Computed values

At the SevenNet-0 (machine-learned potential) level, Ac4N2O2BrCl in C222 (remark: doubtful: the cell and its end members may not have kept one structure) shows a ΔH$_{mix}$ relative to Ac$_2$NOBr (I$\bar{4}$m2) and Ac$_2$NOCl (I$\bar{4}$m2) of 0.808 meV per atom.